HfZr2PtAu2Al3 (Amm2, No. 38), ε_biax = -1.5% in the (001) plane
functional: r2SCAN
average volume per atom: 18 Å3/atom

Ba2LaRuO6 (P-1, No. 2)
functional: LDA
remark: doubtful: it includes the strain energy of another functional's geometry
E_form: -2.8 eV per atom